Experimentally, HfP2 (Pnma) has a density of 8.165 g/cm³ (X-ray). When hafnium diphosphide (Pnma, no. 62) is calculated with DFT (r2SCAN), the crystal density is 8.11 g/cm^3, the formation energy with respect to competing phases is 6 meV per atom, the crystal binding energy relative to isolated atoms is 5.39 eV atom⁻¹ and the density of states at the Fermi level is 0.11 per eV per atom.
Experiment gives InTi3N (Pm-3m) a density of 6.15 g/cm³ (cubic, X-ray density). When antiperovskite InTi3N is calculated with r²SCAN+rVV10, the crystal density is 6.18 g/cm^3, the formation energy with respect to competing phases is 27 meV per atom, the crystal binding energy relative to isolated atoms is 5.45 eV atom⁻¹ and the density of states at the Fermi level is 0.45 per eV per atom.
When SnF3 (R-3) is calculated with hybrid DFT (HSE06), the calculated bandgap is 4.5 eV.
When ordered Sr0.25Ca0.75O (I4/mmm, no. 139) is calculated with DFT (r2SCAN), the r2SCAN electronic dielectric constant is 3.53.
We ran r²SCAN+rVV10 on the (110) ThLa2Si2 surface (P4/mbm, no. 127) and found that its γ_surf is 1.3 J/m2.
When Ga2CdSe2S2 (Fmm2, no. 42) is calculated with HSE06+D3, the net magnetization is 0.0 μB/atom.
When BN: monolayer hexagonal BN with 3 Si added, structure 709ed7 is calculated with PBEsol, the net change in energy since the start is -5.96 eV.
We ran DFT (r2SCAN) on the (213) surface of CaSi2 (I41/amd) and found that its γ_surf is 0.7 J/m2.
We ran HSE (33% exact exchange) defect energies in mass action on ZnTe (dopant: P, doping density: 10^17.9/cm³, growth: 750 °C at anion share 0.55) and found that its log₁₀ of the hole density in cm⁻³ is 17.78 and its log₁₀ of the concentration of compensating charges in cm⁻³ is 12.01.
When GaLaGe (I4_1md, no. 109) is calculated with DFT (r2SCAN), the enthalpy of formation is -0.9 eV atom⁻¹.
We ran r²SCAN+rVV10 on MnBrCl (Pmm2) and found that its exfoliation energy (E_exf) is 12.0 meV/Å².
When H at an interstitial site in PdZr (P4/nmm, no. 129) is calculated with DFT (PBEsol), the interstitial hydrogen binding energy is 1.01 eV, the ΔV on adding one H atom is 2.6 Å3 and the M_tot(host cell + one H atom) − M_tot(host cell) is 0.00 μB.